According to rev-vdW-DF2, HCO on acac-precovered Rh(111) (1.9 acac/nm²) (1.57 nm² cell, acac: acetylacetonate) has a shortest C–Rh bond length between adsorbate and surface of 1.92 angstrom, a shortest O–Rh bond length between adsorbate and surface of 2.18 angstrom, a C–H bond length in the adsorbate of 1.12 angstrom and a C–O bond length in the adsorbate of 1.25 angstrom.